formula, space group, case, experimental value, functional, remark, computed energy gap [eV]
AuPd2Hf, Fmmm, -, -, AM05, -, 0.00
Ag2Ni5, I4/mmm, -, -, PBEsol+DMFT, -, 0.00
SrMgO2, P4/mmm, -, -, r²SCAN+D3(BJ)-ATM, -, 2.62
MgSn4Se2Te3, R3m, lattice fixed to that of Pb4MgSe2Te3, -, HISS, -, 0.47
RuPt5, Cmmm, -, -, LDA, -, 0.00
RuTiTe, F-43m, lattice fixed to that of ZrRuTe, -, GW (G₀W₀@PBEsol), -, 0.52
B1 gallium(III) nitride, -, -, "GaN (phase not stated): band gap 3.5 eV (2 K, unstrained, undoped, free-exciton photoluminescence)", PBEsol, -, 0.53
NbWCN, Pmma, -, -, AM05, -, 0.00
Zn2Au2Pd, R-3m, "(0001) biaxial strain, ε = -1%", -, HSE06, -, 0.00
Ti2N2O, I4/mmm, -, -, CAM-B3LYP, -, 4.67
AgW7, C2/m, -, -, HISS, -, 0.00
ordered Ga0.4Sc0.6N, R3m, -, -, HSE06, -, 3.34
ordered WS0.75Se1.25, P3m1, "+2.4% (0001) biaxial strain, out-of-plane dimension fixed", -, M08-SO, -, 2.68
CaAuF5, P-1, -, -, B3LYP, doubtful: it relaxed to a cell whose proportions differ from the given one's by over 8%, 4.75
W2CSi, Pmc21, lattice fixed to that of Ti2CSi, -, PBEsol, -, 0.00
MgAgLiSiSe3Te, P1, -, -, GW (G₀W₀@HSE06), -, 2.77